Simulation summary

## monoclinic AgAlSTe (C2), ordered C2 structure
r2SCAN meta-GGA results
theoretical band gap: 1.55 eV

## rhombohedral CdSnF$_6$ (cadmium tin fluoride) (R-3)
HSE06 hybrid DFT results
theoretical band gap: 6.17 eV

## trigonal MnN$_2$Se$_2$ (P-3m1), (0001) in-plane biaxial strain of +1.5%
r2SCAN+rVV10 results
mean atomic volume: 21.9 Å³/atom

## rhombohedral Hf$_3$Mo$_2$C$_2$N$_3$ (R3m), at a pressure of 2.5 GPa
r2SCAN meta-GGA results
volume strain ε$_V$: -0.978 %

## orthorhombic Ge$_5$Si$_4$C (Imm2)
HSE06 hybrid DFT results
remark: doubtful: it includes the strain energy of another functional's geometry
ΔH$_f$: 0.23 eV/atom

## cubic Ba$_3$SiO (Pm-3m)
DFT-LDA results
ΔH$_f$: -1.48 eV/atom

## monoclinic Rb$_2$ScSbS$_4$ (P2/m)
r2SCAN meta-GGA results
remark: doubtful
hole effective mass (harmonic mean over directions): 0.605 mₑ

## tetragonal Ta$_3$Mn$_2$Ag intermetallic (P4/mmm)
r2SCAN meta-GGA results
incompressibility: 204 GPa

## monoclinic Pd$_3$Au$_2$Ga$_2$ intermetallic (C2/m), uniaxially strained by -2% along [001]
PET-OMAD-S (machine-learned potential) results
remark: doubtful: it relaxed to a cell whose proportions differ from the given one's by over 8%
strain energy: 1.718 meV per atom
uniaxial stress (+ tensile, − compressive): -1.390 GPa

## cubic HfZrIrCo intermetallic (F-43m)
MACE-MPA-0 (machine-learned potential) results
remark: not the ground state
incompressibility: 166 GPa

## Sr2TcO4 (I4/mmm)
OFR2 results
remark: doubtful: it includes the strain energy of another functional's geometry
ΔH$_f$: -2.43 eV/atom

## MgSnF6 (R-3)
SevenNet-0 (machine-learned potential) results
mean atomic volume: 14.7 Å³/atom

## trigonal In$_3$Ga$_2$BAs$_6$ (P3m1)
r2SCAN meta-GGA results
unit-cell edge length a: 4.076 Å
c-axis lattice parameter: 20.15 Å
ρ: 5.408 g cm⁻³
mean NN distance: 2.424 Å

## trigonal Nb$_3$Mn$_5$Co$_3$Zn intermetallic (P3m1), uniaxially strained by +0.75% along [0001]
DFT (PBEsol) results
average lateral strain: -0.225 %

## tetragonal Ag$_3$BiSe$_4$ (silver bismuth selenide) (I-42m), (001) in-plane biaxial strain of -2.4%
MVS results
density of states within about 0.2 eV of the Fermi energy: 0.443 states/eV per atom

## tetragonal MnCoNi$_2$Al$_4$ intermetallic (P4/mmm)
PBEsol+DMFT results
theoretical band gap: 0.00 eV